Simulation summary

Q: What does HSE06 give for MgMoN2 in P63mc?
A: The calculated electronic band gap is 0.97 eV.